Computed values

At the LDA level, Cr2NiCu [No. 123] shows a N(E) within ~0.4 eV of EF of 1.105 states/eV per atom, a largest on-site spin moment of 0.614 μ_B, a magnetocrystalline anisotropy energy (positive for an easy axis) of 0.005 meV atom⁻¹, a MAE density (easy axis if positive) of 0.075 MJ/m³ and an element-resolved orbital moment for the most magnetic element of -0.001 μ_B. According to PET-MAD-S 1.6 (machine-learned potential), Te2Se [No. 186] (started as Cmc21) (remark: doubtful: it includes the strain energy of another functional's geometry) has an energy relative to the P63mc phase of 0.03 meV atom⁻¹. At the GGA-PBEsol level, HfZrGeSe6 [P3m1] shows a N(E) within ~0.2 eV of EF of 0.370 states/eV per atom. According to SOGGA11, CsUCuSe3 [No. 63] (+1.5% biaxial strain in the (100) plane) has a N(E) within ~0.4 eV of EF of 0.879 states/eV per atom, a spin polarization near EF of 97.64 % and a largest on-site spin moment of 2.031 μ_B.